| Crystal | Space group | System | Method | Result |
|---|---|---|---|---|
| CdSnSi2O6 | C2/c | - | r²SCAN | formation energy -2.33 eV/atom |
| Cd2ZnSSe2(010) slab | Cm | 6.3 Å film | GGA-PBE | electron affinity 4.10 eV |